* bare W(110) surface, tetrakis(dimethylamido)hafnium adsorbed on a full inhibitor layer of acetylacetone (enol) (bound by Hacac → C5H7O2* + ½ H2; 2.7 per nm²), at a gas pressure of 10 Pa, in a 1.48 nm² simulation cell: transition-state theory on rev-vdW-DF2//r2SCAN+rVV10 (remark: not checked against measurements; with estimated vibrations) log10 θ_mol,eq (fractional, non-reactive) at 250 °C -9.9
* amorphous Al2O3 with 7.2 OH per nm², MoOCl4 adsorbed on a full inhibitor layer of bis(dimethylamino)dimethylsilane (bound by SiMe2(NMe2)2 + H* → SiC4H12N* + C2H7N; 1.8 per nm²), less one molecule per cell,, 1.11 nm² cell, gas at 10 Pa: transition-state theory on rev-vdW-DF2//r2SCAN+rVV10 (remark: not checked against measurements; one patch of a glass that a learned potential made; the slab has a lower form; with estimated vibrations) log10 θ_mol,eq (fractional, non-reactive) at 400 °C -8.0
* bare Ru(0001) surface, tetrakis(ethylmethylamido)hafnium adsorbed on a full inhibitor layer of ethanol (bound by EtOH → C2H5O* + ½ H2; 5.7 per nm²), at a gas pressure of 10 Pa, in a 1.57 nm² simulation cell: transition-state theory on r2SCAN+rVV10 (remark: not checked against measurements; with estimated vibrations) log10 θ_mol,eq (fractional, non-reactive) at 250 °C -10.6
* a-HfO₂ with a surface OH coverage of 6.7 per nm², bis(ethylcyclopentadienyl)ruthenium adsorbed on a full inhibitor layer of acetic acid (bound by AcOH + OH* → C2H3O2* + H2O; 6.7 per nm²), at a gas pressure of 10 Pa, in a 1.19 nm² simulation cell: transition-state theory on r2SCAN+rVV10 (remark: not checked against measurements; one patch of a glass that a learned potential made; with estimated vibrations) log10 θ_mol,eq (fractional, non-reactive) at 250 °C -7.9
* a-SiO₂ with a surface OH coverage of 4.1 per nm², HfCl4 adsorbed on a full inhibitor layer of pivalic acid (bound by tBuCOOH + OH* → C5H9O2* + H2O; 2.8 per nm²), less one molecule per cell,, at a gas pressure of 10 Pa, in a 1.45 nm² simulation cell: transition-state theory on r2SCAN+rVV10 (remark: not checked against measurements; one patch of a glass that a learned potential made; the slab has a lower form; with estimated vibrations) log10 θ_mol,eq (fractional, non-reactive) at 250 °C -1.9
* bare Cu(111) surface, tetrakis(dimethylamido)zirconium adsorbed on a full inhibitor layer of acetic acid (bound by AcOH → C2H3O2* + ½ H2; 6.7 per nm²), less one molecule per cell,, at a gas pressure of 10 Pa, in a 1.48 nm² simulation cell: transition-state theory on rev-vdW-DF2//r2SCAN+rVV10 (remark: not checked against measurements; with estimated vibrations) log10 θ_mol,eq (fractional, non-reactive) at 250 °C -10.0
* amorphous Si₃N₄ surface with 4.3 NH₂ nm⁻² and 4.3 NH nm⁻², tricarbonyl(trimethylenemethane)ruthenium adsorbed on a full inhibitor layer of 1,2,4-triazole (bound by triazole + NH2* → C2H2N3* + NH3; 3.4 per nm²), less one molecule per cell,, at a gas pressure of 10 Pa, in a 1.16 nm² simulation cell: transition-state theory on ωB97M-V//r2SCAN+rVV10 (remark: not checked against measurements; one patch of a glass that a learned potential made; the slab has a lower form; with estimated vibrations) log10 θ_mol,eq (fractional, non-reactive) at 250 °C -6.2
* bare TiN(100), MoO2Cl2 adsorbed on a full inhibitor layer of aniline (bound by aniline → C6H6N* + ½ H2; 4.5 per nm²), less one molecule per cell,, 1.78 nm² cell, gas at 10 Pa: transition-state theory on r2SCAN+rVV10 (remark: not checked against measurements; with estimated vibrations) log10 θ_mol,eq (fractional, non-reactive) at 400 °C 0.0
* Si(100)-(2×1) with two H per dimer, one on each dimer atom, tricarbonyl(trimethylenemethane)ruthenium adsorbed on a full inhibitor layer of butylphosphonic acid (bound by BuPO3H2 + H* → PC4H10O3* + H2; 5.1 per nm²), at a gas pressure of 10 Pa, in a 1.18 nm² simulation cell: transition-state theory on rev-vdW-DF2//r2SCAN+rVV10 (remark: not checked against measurements; with estimated vibrations) log10 θ_mol,eq (fractional, non-reactive) at 250 °C -9.7
* bare Mo(110), HCOOH adsorbed, 1.12 nm² cell, gas at 10 Pa: transition-state theory on r2SCAN+rVV10 log10 θ_mol,eq (fractional, non-reactive) at 250 °C 0.0
* m-ZrO₂(-111) hydroxylated with 4.5 bridging OH nm⁻², tetrakis(dimethylamido)zirconium adsorbed on a full inhibitor layer of bis(dimethylamino)dimethylsilane (bound by SiMe2(NMe2)2 + H* → SiC4H12N* + C2H7N; 2.3 per nm²), at a gas pressure of 10 Pa, in a 1.33 nm² simulation cell: transition-state theory on r2SCAN+rVV10 (remark: not checked against measurements; the reference layer relaxed to a lower form; with estimated vibrations) log10 θ_mol,eq (fractional, non-reactive) at 250 °C -9.9